Calculated properties

SevenNet-l3i5 (machine-learned potential) gives Ni3Cu3Se5S [P3m1, No. 156] a ΔHf of -0.16 eV per atom. MACE-MPA-0 (machine-learned potential) gives ZrSiN2O [Cm, No. 8] a ΔHf of -1.72 eV per atom.